Computed values

- Zn2CoFeZr8 [I4/mmm]: DFT-HSE06 net spin moment 0.2 μB per atom
- HfBi2SnO6 [R3]: DFT-HSE06 theoretical minimum direct band gap 2.989 eV
- Ni2PtCo3W2 [Pmm2]: MACE-MPA-0 (machine-learned potential) (remark: without LO-TO splitting) highest phonon wavenumber at q = 0 (without LO–TO splitting) 244 cm^-1
- La2YIn3S6 [C2/m]: PET-OMat-S (machine-learned potential) volume 28 Å^3/atom
- MoSe2 [P-6m2], at 1 gigapascals: r2SCAN+D3(BJ) volume 21 Å^3/atom
- NiPdBa2Sb2 [P-6m2]: rev-vdW-DF2 (remark: doubtful: it includes the strain energy of another functional's geometry) E_f -0.8 eV atom⁻¹
- LiH3NBr [P2_1]: rev-vdW-DF2 theoretical E_gap 4.4 eV
- Cu2HgSiS4 [I-42m]: DFT-r2SCAN E_f -0.5 eV atom⁻¹
- Cu6PtCo [P-6m2]: HISS net spin moment 0.2 μB per atom
- C8H2F4O4 [C2/m]: HSEsol theoretical minimum direct band gap 5.199 eV
- AgRbCs4O2Se [P4/mmm]: SOGGA11 E_f -0.5 eV atom⁻¹
- Bi2SnHg [Pm-3m]: r2SCAN+SOC (remark: doubtful: it includes the strain energy of another functional's geometry) ΔE relative to the Fm-3m configuration 8.562 meV/atom
- AlCrLa2O6 [P4/mmm], using the Ac2CrAlO6 cell parameters: r2SCAN+rVV10 net spin moment 0.3 μB per atom
- InMn4Zr [F-43m], noncollinear tetrahedral spin configuration: DFT-r2SCAN average DOS within approximately ±0.2 eV of the Fermi level 1.049 states/eV per atom, largest atomic spin magnetic moment 3.158 μB
- Ti2SrBaO6 [P4/mmm], +1.6% equibiaxial strain in (001), other strain components zero: PET-OMat-S (machine-learned potential) E(ε) − E(0) 7.526 meV/atom, half-trace of the in-plane stress tensor (compression negative) 5.687 GPa
- Pd6SbTe2 [I4mm], at 5 gigapascals: PET-OMat-S (machine-learned potential) volume 19 Å^3/atom